HISS run on Ba3GeN in Pm-3m, no. 221 finished: computed Eg = 0.00 eV
r²SCAN run on V2HfBaO8 in P-3m1, no. 164, -1% isotropic strain within the (10-10) plane finished: unit cell dimension c = 7.219 Å, theoretical density = 4.606 g/cc, ⟨dNN⟩ = 1.815 Å, smallest first-neighbour distance of barium = 2.803 Å, longest center-to-vertex distance in the Ba coordination polyhedron = 2.815 Å, ε⊥ (normal to the (10-10) plane) = 0.846 %